DFT results

Crystal	Case	Method	min. O-Ru interatomic distance, d_min [Å]	q_Bader(O solute) [e]	Oxygen solute atomic volume from Voronoi tessellation [Å³]
interstitial-site O at the 64° asymmetric boundary joining (8 -9 1 12) and (3 2 -5 -18) grain surfaces in Ru (hcp)	stability rank 2 (of 159 sites, from the most stable down) by ML interatomic potential, 0.8 solute atoms per nm² of area	DFT-r2SCAN	1.95	-0.96	12.1